Formula, Space group, experimental value, Functional, Calculated energy band gap [eV]
VInNa2F8, Cmmm, -, r²SCAN+U, 1.8
Fr2RbSbBr6, Fm-3m, -, HSE, 3.6
BrF5, Cmc2_1, -, r²SCAN+rVV10, 4.1
ThCu2Ba2Se5, C2/m, -, HSE, 1.4
TiCs2I5, I4mm, -, HSE, 2.6
CrZnMg14O16, Pmmm, -, HSE, 2.0
PtCo2, Immm, -, r²SCAN, 0.0
Rh2Na3KO6, C2/m, -, r²SCAN, 0.0
Ba3InBi, C2/m, -, HSE, 0.0
CrBa2SbO6, Fm-3m, -, HSE, 2.9
O1-CoO2, -, -, GW (G0W0@HSE06), 2.0
orthorhombic Ga2Se3, -, "Ga2Se3 (β, Cc): band gap 1.96 eV (300 K, indirect, electroabsorption)", HSE, 1.6
RaNiCm2O5, Immm, -, HSE, 3.7
C22H23ClN2O3, P1, -, HSE, 4.1
NaAgC2O6, R-3, -, HSE, 1.3
InTiNi2, P4/mmm, -, r²SCAN, 0.0